Mn₄Te₃Se in R3̄m, No. 166, +1.5% uniaxial deformation along [0001], cell otherwise fixed; MACE-MPA-0 (machine-learned potential); E(ε) − E(0): 1.224 meV atom⁻¹; axial stress under uniaxial loading (tensile positive): 1.126 GPa
Pb4SSe3 in Pmm2; GLLB-SC (remark: doubtful); conduction-band effective mass: 0.18 m_e
CdCl₂, 2D slab; HSE06; electron affinity: 3.9 eV
MnMgO₂ in P3m1, No. 156; rigid-ion Morse (force field); volume per atom: 13 A^3/atom
AsSbSTe₂, 2D slab, biaxial strain ε_∥ = +1.6%; GGA-PBE (remark: doubtful); valence band maximum below the vacuum level: 5.9 eV
rock-salt SiC in Fm3̄m, No. 225; MS2 (remark: doubtful: it includes the strain energy of another functional's geometry); enthalpy of formation: 0.6 eV/atom; vs lab value: SiC (3C, F-43m): formation enthalpy = -62.7 kJ/mol (298 K)
WZrCuO₆ in P4₂nm, No. 102, (110) plane strained biaxially by +1%; GGA-PBEsol; volume per atom: 12 A^3/atom
Co₄EuC₄ in P4₂/nmc, No. 137; PBE+U; lattice parameter a: 4.878 angstrom; cell parameter along the c axis: 7.140 angstrom
AlInN₂ in P3m1, No. 156, under 4.5 GPa; B3LYP; calculated minimum direct energy gap: 2.524 eV; vs lab value: Al0.5In0.5N (alloy, wurtzite, P63mc): optical gap = 2.56 eV (film, sputtered on sapphire, degenerate n-type 10^20-10^21 cm-3, Burstein-Moss shifted)
anatase-type SnO2 in I41/amd; GGA-PBE; total (electronic + ionic) dielectric constant: 10; vs lab value: SnO2 (cassiterite, P42/mnm): static permittivity = 14 (natural mineral, dielectric-liquid separation method)
hcp Ni, uniaxially strained by -1.6% along [11̄00]; MEAM (force field); lowest q = 0 optical phonon frequency ν_opt (minus sign if imaginary): 155.5 cm^-1
MoZrN₂ in P6̄m2, No. 187, (0001) plane strained biaxially by +1%, remaining dimensions unchanged; vdW-DF-cx (remark: without LO-TO splitting); top zone-centre optical mode: 587 cm^-1
SnMgO₂ in P3m1, No. 156, cell parameters taken from MgZnO₂; GGA-PBEsol; avg. NN distance r_NN: 1.966 angstrom; average Sn-site bond length (4 nearest neighbors): 2.154 angstrom
GeSi₃O₈ in P4̄, No. 81; GGA-PBE; volume per atom: 16 A^3/atom
GeSi₃ in C2/m, No. 12, uniaxially strained by -0.75% along [100]; MACE-MPA-0 (machine-learned potential); E(ε) − E(0): 0.537 meV atom⁻¹; axial stress under uniaxial loading (tensile positive): -1.088 GPa
Nb2SSe2Te in P3m1, P3m1 order with 27% unlike pairs; LDA (remark: doubtful: it includes the strain energy of another functional's geometry); enthalpy of formation: -0.8 eV/atom